Calculated properties

TaRuPd2 (P4/mmm), substitutional Fe on the Ru site (Fe(Ru)), 1/8 substitution by GGA-PBEsol => unit-cell edge length a 3.814 Å, unit cell dimension c 4.021 Å, average bond length at the dopant site (12 nearest neighbors) 2.732 Å, volume change per atom -0.268 %
ordered W0.75Mo0.25S0.5Se1.5 (P3m1), substitutional Br on the S site (Br(S)) (next to 3 Mo), 16.7% Br doping by r2SCAN+D3(BJ) => unit-cell edge length a 3.272 Å, unit cell dimension c 25.89 Å, average bond length at the dopant site (3 nearest neighbors) 2.652 Å, volume change per atom 0.843 %
CuGa3P2Te2 (P-4m2) by GGA-PBEsol => calculated band gap 0.26 eV
ordered Mg0.5Cd0.5Se (I-42d) by GGA-PBEsol => average volume per atom 27.1 A^3/atom
ordered GaP0.4Sb0.6 (R3m), (11-20) facet, 8.3 Å thick layer by TASK => valence band maximum below the vacuum level 4.97 eV
Cu8In (I4/mmm) by PET-OMat-S (machine-learned potential) => Hill shear modulus 39.61 GPa, aggregate Young's modulus Y (VRH) 107.6 GPa, elastic modulus C11 191.5 GPa, elastic modulus C12 75.65 GPa, elastic modulus C13 111.2 GPa, elastic modulus C33 156.9 GPa
zircon-type YVO4, substitutional Ni on the vanadium site (Ni(V)), 1/8 substitution by r²SCAN => total magnetization of the cell 5 μB, largest atomic spin magnetic moment 2.191 μB
ordered Ga0.75Al0.25As (P3m1), substitutional Te on the As site (Te(As)) (site 6 of 8), 1/24 substitution by r²SCAN => unit-cell edge length a 4.033 Å, unit cell dimension c 26.34 Å, average bond length at the dopant site (4 nearest neighbors) 2.705 Å, volume change per atom 1.785 %